## amorphous In-Ga oxide (In:Ga = 2:1), O atom (bonded to 3 In and 1 Ga; to 2 In and 1 Ga without the defect; 2.53 Å from the defect) at interstitial H (charge -1; as H on metal; nearest metals Ga at 1.7 Å, In at 1.9 Å, In at 2.9 Å, In at 3.2 Å and Ga at 3.6 Å)
HSE06 on r2SCAN geometries results
remark: such values missed their lab check; a learned potential made the glass; usually not the lowest form at this charge
C_Q(¹⁷O): 3.57 MHz

## amorphous In-Ga-Zn-O (In:Ga:Zn = 3:2:1), O atom (bonded to 1 In and 2 Ga; 3.71 Å from the defect) at interstitial H (charge -1; as H on metal; nearest metals Zn at 1.7 Å, In at 1.8 Å, In at 2.6 Å, In at 3.3 Å and Ga at 3.7 Å)
LAK on r2SCAN geometries results
remark: such values missed their lab check; a learned potential made the glass; usually not the lowest form at this charge
C_Q(¹⁷O): 4.20 MHz

## amorphous In-Ga-Zn oxide (In:Ga:Zn = 2:3:1), O atom (bonded to 2 In, 1 Ga and 1 Zn; 3.67 Å from the defect) at interstitial H (charge +1; as a hydroxyl; nearest metals Ga at 2.4 Å, Ga at 2.6 Å, In at 2.7 Å, Ga at 2.8 Å and Ga at 3.0 Å)
HSE06 on r2SCAN geometries results
remark: such values missed their lab check; a learned potential made the glass
C_Q(¹⁷O): -2.30 MHz

## amorphous Ga-Zn mixed oxide with a molar Ga-to-Zn ratio of 2:1, O atom (bonded to 1 Ga and 2 Zn at 1.81 to 1.93 Å), defect-free quenched configuration #6
r2SCAN with semicore states results
remark: such values missed their lab check; a learned potential made the glass
C_Q(¹⁷O): 5.10 MHz

## amorphous In-Ga-Zn-O (In:Ga:Zn = 1:1:2), O atom (bonded to 1 Ga and 3 Zn at 1.82 to 2.07 Å), defect-free quenched configuration #7
r2SCAN with semicore states results
remark: such values missed their lab check; a learned potential made the glass
C_Q(¹⁷O): -2.54 MHz

## amorphous Ga-Zn oxide (Ga:Zn = 1:2), O atom (bonded to 1 Ga and 3 Zn; to 4 Zn without the defect; 3.75 Å from the defect) at interstitial H (charge +1; as a hydroxyl; nearest metals Zn at 2.3 Å, Zn at 2.4 Å, Ga at 2.6 Å, Zn at 2.7 Å and Zn at 3.1 Å)
LAK on r2SCAN geometries results
remark: such values missed their lab check; a learned potential made the glass; includes a lasting rearrangement of the glass
C_Q(¹⁷O): -2.12 MHz

## amorphous In-Ga-Zn-O (In:Ga:Zn = 1:1:4), O atom (bonded to 1 Ga and 2 Zn; 3.26 Å from the defect) at an O vacancy (charge +2; the missing O was bonded to 1 In and 2 Zn; nearest metals Zn at 1.9 Å, Zn at 2.2 Å, Zn at 2.6 Å, In at 3.0 Å and In at 3.4 Å)
r2SCAN meta-GGA results
remark: such values missed their lab check; a learned potential made the glass
C_Q(¹⁷O): 3.77 MHz
EFG asymmetry parameter η: 0.24

## amorphous In-Ga mixed oxide with a molar In-to-Ga ratio of 1:2, O atom (bonded to 3 Ga; 3.74 Å from the defect) at interstitial H (charge +1; as a hydroxyl; nearest metals Ga at 2.4 Å, In at 2.8 Å, Ga at 2.8 Å, In at 3.0 Å and Ga at 3.1 Å)
HSE06 on r2SCAN geometries results
remark: such values missed their lab check; a learned potential made the glass
C_Q(¹⁷O): 6.15 MHz

## amorphous In-Zn oxide (In:Zn = 2:1), O atom (bonded to 3 In and 1 Zn; 2.77 Å from the defect) at interstitial H (charge -1; as H on metal; nearest metals Zn at 1.9 Å, In at 2.0 Å, Zn at 2.1 Å, Zn at 2.8 Å and In at 3.3 Å)
LAK on r2SCAN geometries results
remark: such values missed their lab check; a learned potential made the glass; usually not the lowest form at this charge
C_Q(¹⁷O): 2.33 MHz

## amorphous In-Ga-Zn-O (In:Ga:Zn = 3:1:1), O atom (bonded to 3 In and 1 Zn; 2.87 Å from the defect) at an O vacancy (charge +2; the missing O was bonded to 3 In and 1 Zn; nearest metals In at 2.5 Å, In at 2.6 Å, Zn at 2.7 Å, In at 2.9 Å and In at 3.4 Å)
r2SCAN meta-GGA results
remark: such values missed their lab check; a learned potential made the glass
C_Q(¹⁷O): 1.45 MHz
EFG asymmetry parameter η: 0.37

## amorphous In-Ga-Zn-O (In:Ga:Zn = 1:2:1), O atom (bonded to 2 In and 1 Ga at 1.87 to 2.17 Å), defect-free quenched configuration #7
LAK on r2SCAN geometries results
remark: such values missed their lab check; a learned potential made the glass
C_Q(¹⁷O): 5.68 MHz

## In2O3 in the amorphous phase, O atom (bonded to 4 In; 3.81 Å from the defect) at an O vacancy holding one H (charge +1; as H on metal; the missing O was bonded to 4 In; nearest metals In at 2.2 Å, In at 2.3 Å, In at 2.3 Å, In at 2.6 Å and In at 3.9 Å)
LAK on r2SCAN geometries results
remark: such values missed their lab check; a learned potential made the glass; the sign means little, as η is near 1
C_Q(¹⁷O): -2.53 MHz

## amorphous In-Zn oxide (In:Zn = 1:5), O atom (bonded to 1 In and 2 Zn; 3.64 Å from the defect) at interstitial H (charge -1; as a hydroxyl; nearest metals Zn at 2.4 Å, Zn at 2.5 Å, Zn at 2.7 Å, Zn at 2.8 Å and In at 2.8 Å)
HSE06 on r2SCAN geometries results
remark: such values missed their lab check; a learned potential made the glass; it may ionize in a larger cell; metals trap two of the electrons, and in HSE06 such forms are almost never as stable as charge +1; includes a lasting rearrangement of the glass; the sign means little, as η is near 1
C_Q(¹⁷O): -3.42 MHz

## Ga2O3 in the amorphous phase, O atom (bonded to 3 Ga; 3.62 Å from the defect) at an O vacancy holding one H (charge -1; as H on metal; the missing O was bonded to 3 Ga; nearest metals Ga at 1.7 Å, Ga at 1.9 Å, Ga at 2.1 Å, Ga at 3.1 Å and Ga at 3.3 Å)
LAK on r2SCAN geometries results
remark: such values missed their lab check; a learned potential made the glass; metals trap two of the electrons; includes a lasting rearrangement of the glass
C_Q(¹⁷O): 5.35 MHz

## amorphous In-Zn mixed oxide with a molar In-to-Zn ratio of 1:1, O atom (bonded to 4 In; 3.00 Å from the defect) at an O vacancy (charge 0; the missing O was bonded to 2 In and 2 Zn; nearest metals In at 1.7 Å, In at 2.0 Å, Zn at 2.1 Å, Zn at 2.5 Å and In at 3.6 Å)
r2SCAN meta-GGA results
remark: such values missed their lab check; a learned potential made the glass
C_Q(¹⁷O): -1.77 MHz
EFG asymmetry parameter η: 0.32

## amorphous In-Ga-Zn oxide (In:Ga:Zn = 4:1:1), O atom (bonded to 4 In; 3.88 Å from the defect) at an O vacancy with one H 2.6 Å away (charge -1; as H on metal; the missing O was bonded to 3 In and 1 Zn; the metals nearest to the vacant site are Ga at 1.7 Å, In at 1.7 Å, In at 2.5 Å, In at 2.9 Å and Zn at 3.2 Å)
HSE06 on r2SCAN geometries results
remark: such values missed their lab check; a learned potential made the glass; metals trap two of the electrons, and in HSE06 such forms are almost never as stable as charge +1
C_Q(¹⁷O): -2.68 MHz